ferroelectric o-phase (Pca21) Hf$_{0.5}$Zr$_{0.5}$O$_2$ (001) layer between two grounded W (110) contacts, 8 cation planes thick, ordered alloy, bcc W strained to fit the film, abrupt single-domain model, polarization counted from cubic fluorite, with 1/2 O removed for each outermost cation at its top interface, polarized toward the top interface | TASK on r2SCAN+rVV10 geometries (remark: not checked against measurements) | out-of-plane electric field in the film (negative if it opposes the polarization): -2.2 MV/cm
a shorted capacitor of wurtzite Al0.67Sc0.33N (0001) between Mo(110) electrodes, 8 cation planes thick, ordered alloy with zigzag chains of the rarer cation, bcc Mo strained to fit the film, abrupt single-domain model, with 1/3 H added for each outermost cation at its top interface, polarized toward the top interface | LDA on r2SCAN+rVV10 geometries (remark: not checked against measurements) | out-of-plane electric field in the film (negative if it opposes the polarization): 1.6 MV/cm
a shorted capacitor of polar (Pca21) HfO2 (001) between W(110) electrodes, 8 cation planes thick, bcc W strained to fit the film, abrupt single-domain model, polarization counted from cubic fluorite, with 1/2 O added and 1/2 H added for each outermost cation at its top interface, polarized away from the top interface | r2SCAN+rVV10 (remark: not checked against measurements) | out-of-plane electric field in the film (negative if it opposes the polarization): 1.8 MV/cm